Task: estimate the DFT (PBEsol) result for C9 Si3 Sn4 (P3m1).
Answer: formation energy from the elements 0.84 eV/atom

Q: What does PET-OMAD-S (machine-learned potential) give for Sb1 Te1 (P6<sub>3</sub>/mmc) (started as wurtzite)?
A: The energy per atom referenced to the P-3m1 structure is 298.9 meV atom⁻¹.

Q: What does DFT (PBE) give for Pb2 S1 Se1 Te2 (C2/m) (on the lattice of Sn2SSeTe2)?
A: The DOS within ~0.4 eV of E<sub>F</sub> is 0.662 states/eV per atom.

Task: estimate the DFT-LDA result for PbCaTi2O6 (P4/mmm).
Answer: density 6.394 g/cm3, average nearest-neighbor distance 2.071 angstrom, cell length a 3.847 angstrom, c-axis lattice parameter 7.704 angstrom and ⟨d<sub>NN</sub>⟩ (Pb site, 12-fold coordination) 2.762 angstrom

Task: estimate the DFT (PBE) result for MgZnNF (P3m1).
Answer: volume 14.3 Å3/atom

Task: estimate the r2SCAN meta-GGA result for Bi2 O6 Pb1 Zn1 (R3).
Answer: hole eff. mass (directional harmonic avg.) 2.522 m0

Task: estimate the vdW-DF2 result for Mo1 O6 W1 (P4/mmm) (at 2.5 GPa).
Answer: volume 14.4 Å3/atom

Task: estimate the DFT (PBEsol) result for Mg7Li (P-6m2).
Answer: density 1.671 g/cm3, average nearest-neighbor distance 3.115 angstrom, cell length a 6.339 angstrom, c-axis lattice parameter 5.056 angstrom and ⟨d<sub>NN</sub>⟩ (Li site, 12-fold coordination) 3.138 angstrom

Q: What does DFT (PBEsol) give for Cl6 La1 Y1 (P-6)?
A: The electron effective mass m* is 2.51 m0.

Task: estimate the DFT (PBEsol) result for MnAs (Pnma).
Answer: volume 13.6 Å3/atom

Task: estimate the WC result for Ba2 O6 Sn1 Ti1 (Fm-3m).
Answer: computed min. direct gap 2.724 eV

Q: What does DFT (PBEsol) give for O3 W1 Zn1 (R-3c) (+0.5% uniaxial strain along [11-20])?
A: The volume is 10.5 Å3/atom.

Task: estimate the DFT (PBEsol) result for Co7 Rh3 (P3m1) (+2% biaxial strain in the (0001) plane, other dimensions held).
Answer: DOS within ~0.2 eV of E<sub>F</sub> 1.121 states/eV per atom, near-E<sub>F</sub> spin polarization -24.28 %, largest on-site spin moment 1.803 μB and mean in-plane stress σ<sub>∥</sub> (positive = tensile) 10.92 GPa

Task: estimate the GW (G₀W₀@LDA) result for CaBr2 (P42/mnm) (on the lattice of CaCl2).
Answer: computed energy band gap 6.94 eV

Task: estimate the PBE+D3(BJ) result for Mo2 S3 Se1 (P-3m1).
Answer: density 5.693 g/cm3, average nearest-neighbor distance 2.422 angstrom, cell length a 3.179 angstrom and c-axis lattice parameter 24.47 angstrom

Q: What does PET-OMat-S (machine-learned potential) give for a free-standing 2D crystal of Nb1 Se2 (+0.5% biaxial strain in its plane)?
A: The min. optical phonon freq. at Γ (imag. as negative) is 122.6 cm^-1.

Task: estimate the PET-OMAD-S (machine-learned potential) result for Ge1 Pd2 Pt2 Si3 (Pm).
Answer: G<sub>VRH</sub> 59.14 GPa and E<sub>VRH</sub> 158.4 GPa

Q: What does PET-OMAD-S+D3(BJ) (machine-learned potential) give for O2 Ti1 (Fd-3m) (+3% biaxial strain in the (001) plane, other dimensions held)?
A: The total energy per atom referenced to zero strain is 24.74 meV atom⁻¹ and the mean in-plane stress σ<sub>∥</sub> (positive = tensile) is 5.215 GPa.

Q: What does optB88-vdW give for face-centered cubic Ir?
A: The D(E<sub>F</sub>) is 1.003 states/eV per atom, the avg. Fermi velocity v<sub>F</sub> is 7.515 10⁵ m/s, the G<sub>VRH</sub> is 210.4 GPa, the E<sub>VRH</sub> is 524.2 GPa, the elastic modulus C<sub>11</sub> is 568.4 GPa and the elastic modulus C<sub>12</sub> is 230.9 GPa.
Measurements on it find a shear modulus of 209 GPa (polycrystal, 298 K), a Young's modulus of 520 GPa (fcc), a C11 of 580 GPa (fcc, 298 K) and a C12 of 242 GPa (fcc, 298 K).

Task: estimate the DFT (PBE) result for Au1 In4 Sb5 (R3m) (on the lattice of In4GaSb5).
Answer: DOS within ~0.2 eV of E<sub>F</sub> 0.438 states/eV per atom

Task: estimate the GFN1-xTB (tight binding) result for S1 Se1 W1 (P-6m2) (-3% biaxial strain in the (0001) plane).
Answer: volume 17.0 Å3/atom

Task: estimate the DFT (PBEsol) result for TiCl2 (Fm-3m).
Answer: incompressibility 66 GPa

Q: What does LAK give for S4 Ta1 W1 (P-6m2) (remark: doubtful: it includes the strain energy of another functional's geometry)?
A: The formation energy from the elements is -0.99 eV/atom.

Task: estimate the PET-OMat-S (machine-learned potential) result for Ag3 Cu3 N2 (P-4m2) (+1.5% uniaxial strain along [110], other dimensions held).
Answer: total energy per atom referenced to zero strain 1.441 meV atom⁻¹ and applied uniaxial stress (σ > 0 for tension) 1.771 GPa